Computed values

## bare Ru(0001) surface, reaction EtI → I* + C2H5* (EtI = iodoethane), 1.01 nm² periodic slab model
RPBE//r2SCAN+rVV10 results
remark: not checked against measurements
reaction energy before product desorption, relative to the separated reactants: -1.50 eV

## decomposition of surface-bound CH<sub>2</sub>CCHC(CH<sub>2</sub>)OH to surface-bound CH<sub>2</sub>CCHC(CH<sub>2</sub>)O and hydrogen adatom on Mo(111)
rev-vdW-DF2 results
remark: not checked against measurements
energy change of the surface reaction, each species adsorbed on its own: -1.28 eV